DFT results

[PET-OMAD-S (machine-learned potential)] In4AlGaAs2Sb4 (C222) (remark: doubtful: the cell and its end members may not have kept one structure): energy of mixing from In2AlAsSb2 and In2GaAsSb2 in the F222 structure = -0.618 meV/atom